Simulation summary

Ge2MoSiO6 in R3 / r2SCAN+rVV10 (remark: doubtful: two programs disagree under rVV10) / lattice constant c: 19.12 Å